{"compound": "Gd3Si2O8Br", "space_group": "#46", "method": "r²SCAN", "bulk modulus K [GPa]": 105}
{"compound": "ScY7O12", "space_group": "#15", "method": "r²SCAN", "rigidity modulus [GPa]": 67, "elastic modulus [GPa]": 176}
{"compound": "AlGaBeO4", "space_group": "#74", "system": "(013) face", "method": "r²SCAN", "remark": "may be polar", "specific surface energy [J/m^2]": 1.63}
{"compound": "inverse spinel nickel gallium oxide", "space_group": "#74", "system": "(001) face", "method": "r²SCAN", "specific surface energy [J/m^2]": 1.59}
{"compound": "MnGe7V8O32", "space_group": "#42", "method": "r2SCAN+U", "volumetric mass density [g/cm³]": 5.37, "E_hull (compound itself excluded from the hull) [meV atom⁻¹]": 11}
{"compound": "Rh3Ir3GeAs3", "space_group": "P-6m2", "method": "r²SCAN", "computed VBM–CBM gap [eV]": 0.00}
{"compound": "CuCsS4", "space_group": "#19", "method": "HSE", "total magnetic moment per atom [Bohr magnetons per atom]": 0.00}
{"compound": "Ir9ThY2", "space_group": "#166", "method": "r²SCAN", "volumetric mass density [g/cm³]": 16.68, "E_hull (compound itself excluded from the hull) [meV atom⁻¹]": -14, "cohesive energy [eV/atom]": 7.22, "DOS(EF) [per eV per atom]": 0.93}
{"compound": "Al7Ti3", "space_group": "#12", "method": "r²SCAN", "total magnetic moment per atom [Bohr magnetons per atom]": 0.00}
{"compound": "ScLa5", "space_group": "#63", "method": "LDA", "mean atomic volume [A^3/atom]": 30.4}
{"compound": "Rb14Si4Te3F24", "space_group": "R3", "method": "HSE", "computed VBM–CBM gap [eV]": 3.37}
{"compound": "HfBaN2", "space_group": "#33", "method": "a fit to the RPA's screening (on r2SCAN's bands)", "range-separation parameter μ [Å⁻¹]": 1.31}